DFT results

Ba2Au2Ge (C2/m) by r2SCAN meta-GGA => cell volume per atom 30.9 Å³/atom
Ca₃CuZn₂ (Pnma, No. 62) by r2SCAN meta-GGA => cell volume per atom 25.7 Å³/atom